First-principles data

| Compound | Symmetry | Case | Theory | Remark | Result | expt. |
|---|---|---|---|---|---|---|
| L12 Ni3Fe | Pm-3m | - | DFT-PBE | - | unit-cell parameter a 3.541 angstrom; mass density 8.671 g/cm^3; average nearest-neighbor distance ⟨dNN⟩ 2.504 angstrom; mean nearest-neighbour (NN) distance of iron for a coordination number of 12 2.504 angstrom | a = 3.552 Å (ordered Cu3Au type) |
| Zn₄P₂IBr | #156 | 1/1 superlattice | DFT (LDA) | - | formation enthalpy -0.4 eV per atom | - |
| HfZrPd₂Sn₂ | #115 | 2/2 superlattice | PET-OMat-S (machine-learned potential) | - | average volume per atom 22 Å^3/atom | - |
| BaCaAl4Pb2Si2 | P3m1 | 1 + 1 superlattice | DFT-PBE | - | near-Fermi-level density of states (DOS, window half-width ≈ 0.4 eV) 0.286 states/eV per atom | - |
| MnFe₃Pt₂Co₂ | #38 | - | SevenNet-0 (machine-learned potential) | doubtful: it relaxed to a cell whose proportions differ from the given one's by over 8% | formation enthalpy -0.1 eV per atom | - |
| Li₄ZnFeO₄ | #164 | 2/2 superlattice | DFT-PBEsol | - | net spin moment 0.4 μB per atom | - |
| FeNiB₂ | #38 | - | DFT-PBEsol | - | formation enthalpy -0.4 eV per atom | - |
| TiTaN₂ | #187 | - | DFT (r2SCAN) | - | near-Fermi-level density of states (DOS, window half-width ≈ 0.4 eV) 0.425 states/eV per atom | - |